Computed values

compound & space group & system & method & result \\
\hline
CdHg$_{4}$SeTe$_{4}$ & R3m, #160 & under biaxial strain of +4.5% in the (11$\bar{2}$0) plane & SevenNet-l3i5 (machine-learned potential) & wavenumber of the lowest-lying optical phonon at the Brillouin zone centre (negative if imaginary) 17.37 cm^-1 \\
Mg$_{3}$Rh$_{4}$Al & P4/mmm, #123 & - & DFT (PBEsol) & wavenumber of the lowest-lying optical phonon at the Brillouin zone centre (negative if imaginary) 89.82 cm^-1; e-ph resistivity at 300 K (I ∥ ab) 4.984 μΩ-cm; phonon resistivity ρ$_{ph}$ parallel to c at T = 300 K 6.721 μΩ-cm; EPC constant λ 0.196; 300 K electron mean free path 18.78 nm \\
BaSrCa$_{2}$O$_{2}$Te$_{2}$ & P3m1, #156 & - & r²SCAN+D3(BJ) & wavenumber of the lowest-lying optical phonon at the Brillouin zone centre (negative if imaginary) 47.78 cm^-1; mean electronic dielectric constant ε$_{∞}$ 4.301; static refractive index n(0) averaged over directions 2.074 \\
Ba2Ag2S2Se & C2/m & +3% biaxial strain in the (001) plane, other dimensions held & hybrid DFT (HSE06) & wavenumber of the lowest-lying optical phonon at the Brillouin zone centre (negative if imaginary) 39.05 cm^-1 \\
Al$_{3}$BN$_{2}$P$_{2}$ & P$\bar{4}$m2, #115 & - & PET-OMat-S+D3(BJ) (machine-learned potential) & wavenumber of the lowest-lying optical phonon at the Brillouin zone centre (negative if imaginary) 168.6 cm^-1 \\
BaAuCu & P$\bar{6}$m2, #187 & - & PET-OMat-S (machine-learned potential) & wavenumber of the lowest-lying optical phonon at the Brillouin zone centre (negative if imaginary) 76.73 cm^-1 \\
Na$_{2}$GeN$_{2}$ & I4/mmm, #139 & - & hybrid DFT (HSE06) & wavenumber of the lowest-lying optical phonon at the Brillouin zone centre (negative if imaginary) 97.96 cm^-1 \\
GeNbSi2C3Sn & Cm & - & DFT (PBEsol) & wavenumber of the lowest-lying optical phonon at the Brillouin zone centre (negative if imaginary) 117.7 cm^-1 \\